Simulation summary

Within Boltzmann equation in r2SCAN+U, with In's mass set to 45, MnInAsO6 [P312] (temperature: 300, mass of: In, mass: 45.0) is found to have an average phonon linewidth-to-frequency ratio at 300 K from the r2SCAN+U Boltzmann transport equation with the mass of one element modified of 0.78 %, a fraction of κL due to wave-like tunneling at 300 K from the r2SCAN+U Boltzmann transport equation with one element's atomic mass altered of 1.10 %, a four-phonon scattering fraction for heat-carrying phonons at 300 K (BTE, r2SCAN+U, one element's mass changed) of 2.8 % and a Λ50 at 300 K (phonon BTE, r2SCAN+U, mass of one element changed) of 67.6 nm.
ordered K1.5Na0.5NiO2 [C2/m] (temperature: 300, mass of: Na, mass: 39.1) was studied in Boltzmann equation in r2SCAN+U, with Na's mass set to 39.1, where its average phonon linewidth-to-frequency ratio at 300 K from the r2SCAN+U Boltzmann transport equation with the mass of one element modified equals 13.21 %.
Within Boltzmann equation in r2SCAN+U, with Ag's mass set to 23, delafossite silver ferrite [R-3m] (temperature: 300, mass of: Ag, mass: 23.0) is found to have an average phonon linewidth-to-frequency ratio at 300 K from the r2SCAN+U Boltzmann transport equation with the mass of one element modified of 1.71 %, a fraction of κL due to wave-like tunneling at 300 K from the r2SCAN+U Boltzmann transport equation with one element's atomic mass altered of 0.92 %, a four-phonon scattering fraction for heat-carrying phonons at 300 K (BTE, r2SCAN+U, one element's mass changed) of 12.0 % and a Λ50 at 300 K (phonon BTE, r2SCAN+U, mass of one element changed) of 65.0 nm.
MgCo2MnO6 [R3] (temperature: 300, mass of: Co, mass: 27.0) was studied in Boltzmann equation in r2SCAN+U, with Co's mass set to 27, where its average phonon linewidth-to-frequency ratio at 300 K from the r2SCAN+U Boltzmann transport equation with the mass of one element modified equals 0.46 %, its fraction of κL due to wave-like tunneling at 300 K from the r2SCAN+U Boltzmann transport equation with one element's atomic mass altered equals 0.58 %, its four-phonon scattering fraction for heat-carrying phonons at 300 K (BTE, r2SCAN+U, one element's mass changed) equals 2.0 % and its Λ50 at 300 K (phonon BTE, r2SCAN+U, mass of one element changed) equals 73.6 nm.
Within Boltzmann equation in r2SCAN+U, with W's mass set to 96, ordered W0.5Mo0.5O2 [Cmmm] (temperature: 300, mass of: W, mass: 96.0) is found to have an average phonon linewidth-to-frequency ratio at 300 K from the r2SCAN+U Boltzmann transport equation with the mass of one element modified of 0.93 %, a fraction of κL due to wave-like tunneling at 300 K from the r2SCAN+U Boltzmann transport equation with one element's atomic mass altered of 0.61 %, a four-phonon scattering fraction for heat-carrying phonons at 300 K (BTE, r2SCAN+U, one element's mass changed) of 3.2 % and a Λ50 at 300 K (phonon BTE, r2SCAN+U, mass of one element changed) of 67.1 nm.
WMo2O6 [P42/mnm] (temperature: 300, mass of: W, mass: 96.0) was studied in Boltzmann equation in r2SCAN+U, with W's mass set to 96, where its average phonon linewidth-to-frequency ratio at 300 K from the r2SCAN+U Boltzmann transport equation with the mass of one element modified equals 0.90 %, its fraction of κL due to wave-like tunneling at 300 K from the r2SCAN+U Boltzmann transport equation with one element's atomic mass altered equals 1.52 %, its four-phonon scattering fraction for heat-carrying phonons at 300 K (BTE, r2SCAN+U, one element's mass changed) equals 2.9 % and its Λ50 at 300 K (phonon BTE, r2SCAN+U, mass of one element changed) equals 96.3 nm.
inverse spinel nickel aluminate [Imma] (temperature: 300, mass of: Al, mass: 69.7) was studied in Boltzmann equation in r2SCAN+U, with Al's mass set to 69.7, where its average phonon linewidth-to-frequency ratio at 300 K from the r2SCAN+U Boltzmann transport equation with the mass of one element modified equals 0.90 %, its fraction of κL due to wave-like tunneling at 300 K from the r2SCAN+U Boltzmann transport equation with one element's atomic mass altered equals 1.00 %, its four-phonon scattering fraction for heat-carrying phonons at 300 K (BTE, r2SCAN+U, one element's mass changed) equals 2.0 % and its Λ50 at 300 K (phonon BTE, r2SCAN+U, mass of one element changed) equals 174.3 nm.
Cu4MgTa3O12 [R3] (temperature: 300, mass of: Mg, mass: 65.4) was studied in Boltzmann equation in r2SCAN+U, with Mg's mass set to 65.4, where its average phonon linewidth-to-frequency ratio at 300 K from the r2SCAN+U Boltzmann transport equation with the mass of one element modified equals 2.43 %, its fraction of κL due to wave-like tunneling at 300 K from the r2SCAN+U Boltzmann transport equation with one element's atomic mass altered equals 13.60 %, its four-phonon scattering fraction for heat-carrying phonons at 300 K (BTE, r2SCAN+U, one element's mass changed) equals 8.9 % and its Λ50 at 300 K (phonon BTE, r2SCAN+U, mass of one element changed) equals 42.6 nm.
ordered W0.5Mo0.5BO3 [R-3] (temperature: 300, grain: 20, mass of: Mo, mass: 183.8) was studied in Boltzmann equation in r2SCAN+U, with Mo's mass set to 183.8, where its average phonon linewidth-to-frequency ratio at 300 K from the r2SCAN+U Boltzmann transport equation with the mass of one element modified equals 0.56 %, its fraction of κL due to wave-like tunneling at 300 K from the r2SCAN+U Boltzmann transport equation with one element's atomic mass altered equals 0.68 %, its four-phonon scattering fraction for heat-carrying phonons at 300 K (BTE, r2SCAN+U, one element's mass changed) equals 2.9 % and its Λ50 at 300 K (phonon BTE, r2SCAN+U, mass of one element changed) equals 101.9 nm.
ZrV3O8 [Pc] (temperature: 300, mass of: Zr, mass: 178.5) was studied in Boltzmann equation in r2SCAN+U, with Zr's mass set to 178.5, where its average phonon linewidth-to-frequency ratio at 300 K from the r2SCAN+U Boltzmann transport equation with the mass of one element modified equals 1.85 %, its fraction of κL due to wave-like tunneling at 300 K from the r2SCAN+U Boltzmann transport equation with one element's atomic mass altered equals 14.23 %, its four-phonon scattering fraction for heat-carrying phonons at 300 K (BTE, r2SCAN+U, one element's mass changed) equals 4.2 % and its Λ50 at 300 K (phonon BTE, r2SCAN+U, mass of one element changed) equals 37.6 nm.
Within Boltzmann equation in r2SCAN+U, with Mn's mass set to 72.6, NiMnCr2O6 [R3] (temperature: 300, mass of: Mn, mass: 72.6) is found to have an average phonon linewidth-to-frequency ratio at 300 K from the r2SCAN+U Boltzmann transport equation with the mass of one element modified of 0.63 %, a fraction of κL due to wave-like tunneling at 300 K from the r2SCAN+U Boltzmann transport equation with one element's atomic mass altered of 0.65 %, a four-phonon scattering fraction for heat-carrying phonons at 300 K (BTE, r2SCAN+U, one element's mass changed) of 1.9 % and a Λ50 at 300 K (phonon BTE, r2SCAN+U, mass of one element changed) of 93.9 nm.
Within Boltzmann equation in r2SCAN+U+rVV10, with Ti's mass set to 91.2, Zr2TiCl6 [P6_3/m] (temperature: 300, grain: 20, mass of: Ti, mass: 91.2) is found to have an average phonon linewidth-to-frequency ratio at 300 K from the r2SCAN+U Boltzmann transport equation with the mass of one element modified of 0.64 %, a fraction of κL due to wave-like tunneling at 300 K from the r2SCAN+U Boltzmann transport equation with one element's atomic mass altered of 1.73 %, a four-phonon scattering fraction for heat-carrying phonons at 300 K (BTE, r2SCAN+U, one element's mass changed) of 4.2 % and a Λ50 at 300 K (phonon BTE, r2SCAN+U, mass of one element changed) of 48.5 nm.
Cs3NiO2(O2) [P-1] (temperature: 300, mass of: Ni, mass: 235.0) was studied in Boltzmann equation in r2SCAN+U, with Ni's mass set to 235, where its average phonon linewidth-to-frequency ratio at 300 K from the r2SCAN+U Boltzmann transport equation with the mass of one element modified equals 6.11 %, its fraction of κL due to wave-like tunneling at 300 K from the r2SCAN+U Boltzmann transport equation with one element's atomic mass altered equals 18.31 %, its four-phonon scattering fraction for heat-carrying phonons at 300 K (BTE, r2SCAN+U, one element's mass changed) equals 13.5 % and its Λ50 at 300 K (phonon BTE, r2SCAN+U, mass of one element changed) equals 6.6 nm.
Within Boltzmann equation in r2SCAN+U, with Mn's mass set to 24.3, Mg3MnO4 [R-3m] (temperature: 300, mass of: Mn, mass: 24.3) is found to have an average phonon linewidth-to-frequency ratio at 300 K from the r2SCAN+U Boltzmann transport equation with the mass of one element modified of 0.98 %, a fraction of κL due to wave-like tunneling at 300 K from the r2SCAN+U Boltzmann transport equation with one element's atomic mass altered of 2.81 %, a four-phonon scattering fraction for heat-carrying phonons at 300 K (BTE, r2SCAN+U, one element's mass changed) of 11.1 % and a Λ50 at 300 K (phonon BTE, r2SCAN+U, mass of one element changed) of 24.6 nm.
CuZn4O5 [I-4] (temperature: 300, mass of: Cu, mass: 20.0) was studied in Boltzmann equation in r2SCAN+U, with Cu's mass set to 20, where its average phonon linewidth-to-frequency ratio at 300 K from the r2SCAN+U Boltzmann transport equation with the mass of one element modified equals 4.70 %, its fraction of κL due to wave-like tunneling at 300 K from the r2SCAN+U Boltzmann transport equation with one element's atomic mass altered equals 9.00 %, its four-phonon scattering fraction for heat-carrying phonons at 300 K (BTE, r2SCAN+U, one element's mass changed) equals 20.0 % and its Λ50 at 300 K (phonon BTE, r2SCAN+U, mass of one element changed) equals 23.3 nm.
KFePtO4 [P2_1/m] (temperature: 300, mass of: Pt, mass: 55.0) was studied in Boltzmann equation in r2SCAN+U, with Pt's mass set to 55, where its average phonon linewidth-to-frequency ratio at 300 K from the r2SCAN+U Boltzmann transport equation with the mass of one element modified equals 1.56 %, its fraction of κL due to wave-like tunneling at 300 K from the r2SCAN+U Boltzmann transport equation with one element's atomic mass altered equals 4.38 %, its four-phonon scattering fraction for heat-carrying phonons at 300 K (BTE, r2SCAN+U, one element's mass changed) equals 8.4 % and its Λ50 at 300 K (phonon BTE, r2SCAN+U, mass of one element changed) equals 14.3 nm.